DFT results

| compound | symmetry | case | experimental value | method | remark | result |
|---|---|---|---|---|---|---|
| Ag3NbS2SeTe | Cm, monoclinic | (001) biaxial strain, ε = -2% | - | DFT-r2SCAN | - | lattice parameter along the a axis 8.245 Å; unit cell dimension b 8.857 Å; cell parameter along the c axis 6.222 Å; ρ 5.031 g cm⁻³; avg. NN distance rNN 2.466 Å; shortest Te–X distance (X in the first shell) 2.731 Å |
| BiIn2P | P-4m2, tetragonal | - | - | PET-OMat-S (machine-learned potential) | - | mean atomic volume 33 Å3/atom |
| ordered ZnS0.5Se0.5 | R3m, rhombohedral | (0001) biaxial strain, ε = -1% | - | DFT-PBEsol | - | E(ε) − E(0) 2.445 meV/atom; mean in-plane stress σ∥ (positive = tensile) -1.481 GPa |
| BaSeSnTe | Pmm2, orthorhombic | - | - | DFT (LDA) | doubtful: it includes the strain energy of another functional's geometry | ΔEf -1.1 eV atom⁻¹ |
| InGa3P4 | Pmm2 | - | - | TM | doubtful: the cell isn't fully relaxed | mean atomic volume 21 Å3/atom |
| MgRh2W | P4/mmm, tetragonal | (100) in-plane biaxial strain of +4.5%, no out-of-plane cell relaxation | - | DFT-HSE06 | - | electronic DOS in a window of about ±0.2 eV centered on the Fermi energy 0.528 states/eV per atom; mean Fermi speed 5.957 10⁵ m/s; E(ε) − E(0) 71.86 meV/atom; mean in-plane stress σ∥ (positive = tensile) 15.08 GPa |
| ordered Cd0.25Zn0.75Se0.25S0.75 | Amm2, orthorhombic | - | - | DFT (LDA) | - | mean atomic volume 20 Å3/atom |
| Au3Ga2Mg4Pt | C2, monoclinic | - | - | PET-OMat-S (machine-learned potential) | - | incompressibility 81 GPa |
| InGa3Sb3As | Pmm2 | +0.75% uniaxial strain along [100] | - | MACE-MPA-0 (machine-learned potential) | without LO-TO splitting | highest-frequency Γ mode without LO–TO splitting 217 cm^-1 |
| Rb2SeSO5 | P1 | - | - | DFT-PBEsol | - | mean atomic volume 21 Å3/atom |
| ordered Mg0.25Hg0.75O | I4/mmm, tetragonal | - | - | DFT-r2SCAN | - | ΔEf -0.9 eV atom⁻¹ |
| In5LuRu | P4/mmm, tetragonal | lattice fixed to that of LaRuIn5 | - | SCAN | - | electronic DOS in a window of about ±0.2 eV centered on the Fermi energy 0.400 states/eV per atom |
| Mo3NbRu2 | Amm2, orthorhombic | - | - | DFT-HSE06 | - | ΔEf 0.0 eV atom⁻¹ |
| InV5 | Cmmm, orthorhombic | lattice fixed to that of V5Al | - | DFT (LDA) | - | electronic DOS in a window of about ±0.2 eV centered on the Fermi energy 0.847 states/eV per atom |
| ordered BeCd0.5Zn0.5Te2 | P3m1, trigonal | - | - | HISS+SOC | - | stiffness matrix element C13 28.05 GPa; stiffness matrix element C33 122.9 GPa; stiffness matrix element C44 22.53 GPa; Poisson's ratio (Voigt–Reuss–Hill average) 0.277; polycrystalline longitudinal sound velocity 4.030 km/s; transverse elastic wave velocity in the polycrystal 2.240 km/s |
| LaNiZnGe2 | I-4m2 | on the lattice of LaPdZnGe2 | - | DFT-r2SCAN | - | ρ0λ along c 23.85 10⁻¹⁶ Ω m² |
| zirconia | P4_2/nmc, tetragonal | - | electronic permittivity = 4.9 (tetragonal, orientation average); ZrO2 (phase not stated): size of the birefringence = 0.07; ZrO2 (tetragonal, P42/nmc): refractive index = 2.05 (film, visible region, approximate) | DFT-PBEsol | - | average electronic part of the relative permittivity 5.591; static refractive index n(0) averaged over directions 2.365; optical anisotropy Δn (ne − no) -0.130 |
| C2InSnY6 | Fm-3m, cubic | - | - | DFT-r2SCAN | - | lowest Γ-point phonon frequency excluding acoustic modes (imaginary reported as negative) 60.24 cm^-1 |
| ordered Cd0.2Hg0.4Zn0.4Se | I-4m2, tetragonal | (001) biaxial strain, ε = -1% | - | DFT-r2SCAN | - | strain perpendicular to the (001) plane 1.323 % |
| MgPScY2 | P4/mmm, tetragonal | - | - | DFT-HSE06 | - | computed band gap 0.0 eV |
| As2K2Si | Ibam, orthorhombic | - | - | DFT-r2SCAN | - | mean atomic volume 30 Å3/atom |
| Cu5Sn | F-43m, cubic | - | - | r2SCAN+SOC | - | electronic DOS in a window of about ±0.2 eV centered on the Fermi energy 0.398 states/eV per atom |
| InGa3As4 | I-42m | at 6 GPa | In0.25Ga0.75As (alloy, F-43m): band gap = 1.18 eV (film, strained on GaAs, optical measurement) | DD-PBE0 | - | computed minimum vertical band gap 1.128 eV |
| LaY4Cd | P4/mmm | - | - | DFT-HSE06 | - | incompressibility 39 GPa |
| ordered ScIn0.5Ga0.5O3 | P-3m1, trigonal | pressurized to 6 GPa | - | DFT-r2SCAN | - | mean atomic volume 12 Å3/atom |
| ordered Sr1.5Ca0.5NF | R-3m, rhombohedral | - | - | DFT-r2SCAN | - | mean atomic volume 18 Å3/atom |
| ordered BeCd0.25Zn0.75S2 | P3m1, trigonal | - | - | PBEsol0 | - | computed minimum vertical band gap 3.875 eV |
| AlInN3Sc | P3m1, trigonal | - | - | HSE12 | - | computed minimum vertical band gap 3.906 eV |
| PbSSeSn | R3m, rhombohedral | - | - | DFT-PBEsol | - | incompressibility 57 GPa |
| L12 MnPt3 | Pm-3m, cubic | - | - | PBEsol+SOC | - | computed band gap 0.0 eV |
| Hf2Zr2CN3 | P4/mmm | on the lattice of Hf2Nb2CN3 | - | DFT-PBEsol | - | ab-plane electron-phonon resistivity at 300 K 9.859 uOhm cm; 300 K lattice-scattering resistivity along c 10.25 uOhm cm; e-ph coupling constant 0.490; electronic mean free path ℓ at 300 K 9.082 nm |
| Al2CuPtRu2 | C2, monoclinic | - | - | PET-OMat-S (machine-learned potential) | without LO-TO splitting | highest-frequency Γ mode without LO–TO splitting 329 cm^-1 |